At the TPSS level, NaAsTe2 (R3m) shows an electron effective mass of 0.11 m₀.
At the DFT (r2SCAN) level, Al6 Ti1 (#12) shows a room-temperature resistivity of 25.5 μΩ cm.
According to PET-MAD-S 1.6 (machine-learned potential), Ba1 F2 Sr1 (#166) has a C44 of 18.14 GPa, a Poisson's ratio (Hill) of 0.267, an isotropic aggregate VP of 4.008 km s⁻¹, an aggregate shear-wave velocity VS of 2.260 km s⁻¹ and a ΘD (elastic) of 245.3 K.
At the DFT-PBEsol level, Cu2 In1 Mg3 (#123) (remark: without LO-TO splitting) shows a highest phonon wavenumber at q = 0 (without LO–TO splitting) of 268 cm^-1.